| Compound | System | Functional | Remark | Result |
|---|---|---|---|---|
| atomistic model 3 of SiO2 on the (001) surface of silicon | Si atom (bonded to 1 F at 1.61 Å and 3 Si at 2.31 to 2.37 Å; bonded to the added F; 0.9 Å into the Si from the interface) at a Si dangling bond (backed by three Si, a centre of the Pb family) with added F (charge 0; 0.5 Å into the Si from the interface) in a stack | HSE06 ΔSCF | atoms' shifts narrowly missed their lab check; one small model of the interface; the frozen core made Si's shifts 12% too large in test molecules | ΔEB(Si 2p) relative to the same atom in the defect-free system 1.00 eV |
| β-Si3N4(0001) with 6.0 NH2 and 6.0 NH per nm² | surface N atom (bonded to 2 H and Si, and to Hf of the adsorbate; 0.2 Å above the adsorbate-free surface's top heavy atom) beside the adsorbed product of the step N-H* + Hf(OtBu)4 → N-Hf(OtBu)3* + tBuOH, coverage 0.67 per nm² | r²SCAN+rVV10 | the product may have lower forms | minimum N–H bond length 1.01 Å; maximum N–H bond length 1.02 Å; bond distance R(N–Si) 1.76 Å; N–Hf bond length to the adsorbate 2.61 Å |